First-principles data

At the SevenNet-0 (machine-learned potential) level, the (001) surface of alpha-PbO2-type GeO₂ (film 7.2 angstroms in thickness) shows a γ_surf of 1.1 J m-2.
According to WC, a neutral vacant antimony site in Sr₂SbCl [P3m1] (36-atom cell, chemical potentials of the pure elements) (remark: doubtful) has an energy of formation of 4.0 eV.
At the PW91 level, a film, in (110) orientation, of BaS (thickness ≈ 11 Å, Pb substituted for the outermost Ba) shows an EA of 4.6 eV.
At the DFT-PBE level, a neutral vacant oxygen site (site 1 of 8) in Hf₂TiGeO₈ [Cm] (36 atoms per supercell) shows a mean outward displacement of first-shell atoms from the defect site of -0.030 angstrom and a maximum host-atom displacement Δr_max of 0.105 angstrom.
According to DFT (LDA), an atomically thin sheet of CrTaTe₄ [Pmn2₁] (2 monolayers) has an electron work function of 5.0 eV.
According to DFT-PBEsol, Sb substituting for Ge in β-Ge3N4 [P63/m] (1 in 12) (remark: doubtful) has a mean dopant-site bond length (CN = 4) of 2.050 angstrom.
At the DFT-PBEsol level, the (100) surface of Ti₂CSi [Imm2] (film 5.9 angstroms in thickness) shows a DOS within ~0.2 eV of E_F of 0.947 states/eV per atom.
At the MACE-MPA-0 (machine-learned potential) level, a neutral Cd vacancy (site 4 of 6) in Cd3Se2Te [P3m1] (36-atom cell, from the pure elements) shows an energy of formation of 2.1 eV.
According to rev-vdW-DF2, ordered GeS₀.₅Te₀.₅ [R3m] has an a-axis length of 4.017 angstrom and a length of lattice vector c of 20.48 angstrom.
At the DFT-PBE level, the (110) surface of TiTaRu₂ [P4/mmm] (film 8.7 angstroms in thickness) shows an electron work function of 4.6 eV.
At the DFT-PBEsol level, neutral titanium on the aluminum site in Ti₂CuAl [P4/mmm] (32-atom cell, chemical potentials of the pure elements) shows an energy of formation of 1.2 eV.
At the DFT-PBEsol level, a vanadium-on-titanium substitution in Hf₃ZrTi₂N₆ [P-1] (1-in-4 replacement) shows a DOS within ~0.4 eV of E_F of 0.370 states/eV per atom, a spin polarization near E_F of -0.13 % and a highest spin magnetic moment among all atomic sites of 0.762 μB.
At the DFT-PBEsol level, the (110) surface of HfTi₂N₃ [I4/mmm] (film 6.5 angstroms in thickness) shows a γ_surf of 1.5 J m-2.
According to DFT-PBEsol, P substituting for Si in diamond cubic Si [Fd-3m] (1.85% P) has an a-axis length of 5.428 angstrom, a mean dopant-site bond length (CN = 4) of 2.350 angstrom and a volume change per atom of -0.422 %.
According to B3LYP, a neutral vacant indium site (site 2 of 5) in In₅AlN₆ [P3m1] (36 atoms per supercell) has a theoretical width of the largest electronic gap close to E_F of 1.078 eV, a theoretical energy gap between occupied and unoccupied states of 1.078 eV, a total spin moment m_s of the cell of 3 μB and a highest spin magnetic moment among all atomic sites of 0.540 μB.
At the SevenNet-l3i5 (machine-learned potential) level, the (111) surface of auricupride (AuCu₃) (film 6.5 angstroms in thickness) shows a γ_surf of 1.1 J m-2.
At the DFT-PBE level, the (010) surface of MgZn₂S₃ [Cm] (film 11.5 angstroms in thickness) shows an EA of 3.2 eV.
At the HSE06@PBE level, a sheet of SnGeS4 [I41/a] (1 layer) shows an EA of 4.1 eV.
According to DFT-PBEsol, a hafnium-on-niobium substitution in NbW₂Mo [P2/m] (with 25% hafnium and +1% equibiaxial strain parallel to (001) in the ordered crystal's frame) has a DOS within ~0.4 eV of E_F of 0.486 states/eV per atom.
According to WC, the (10-10) surface of AlCu [R-3m] (film 7.1 angstroms in thickness) (remark: doubtful: it includes the strain energy of another functional's geometry) has a γ_surf of 1.1 J m-2.
At the DFT-r2SCAN level, a phosphorus-on-arsenic substitution (site 1 of 4) in GaAl₅As₆ [Pmm2] (1-in-12 replacement) shows an a-axis length of 4.003 angstrom, a b of 12.01 angstrom, a length of lattice vector c of 5.651 angstrom, a mean dopant-site bond length (CN = 4) of 2.391 angstrom and a volume change per atom of -0.938 %.
According to DFT-PBEsol, the (110) surface of MnCoPdNi [Pmm2] (film 4.2 angstroms in thickness) has a nearest-neighbor distance averaged over all atoms of 2.409 angstrom, a film thickness measured between the outermost atomic centers of 2.224 angstrom and a smallest interatomic separation of 2.322 angstrom.
According to SevenNet-0 (machine-learned potential), LaY [P-6m2] has a bulk modulus of 31 GPa.
At the DFT-r2SCAN level, a copper-on-platinum substitution in RuPtAl₂ [Fm-3m] (1-in-8 replacement) shows an a-axis length of 5.998 angstrom, a mean dopant-site bond length (CN = 8) of 2.557 angstrom and a volume change per atom of -0.462 %.